First-principles data

* Ga₃Ni₂Mn [P4/mmm]: r2SCAN (remark: not the ground state) volume 12.6 Å³ per atom
* Co2Pd3Pt3 [Fmmm]: LDA (remark: not the ground state) net moment 0.00 μB per atom